Calculated properties

orthorhombic barium titanium oxide BaTi₆O₁₁ in Cmc2₁ by r2SCAN+U => formation energy from the elements -3.24 eV/atom